crystal	space group	system	functional	lattice constant a [Å]	lattice constant c [Å]	density [g/cm³]	mean distance to the nearest neighbour [Å]	shortest distance from Co to its first shell of neighbours [Å]	longest distance from Co to its first shell of neighbours [Å]
V2CoIrSi2	P-4m2	+2% uniaxial strain along [110]	HSE06	3.921	11.08	7.981	2.382	2.344	2.364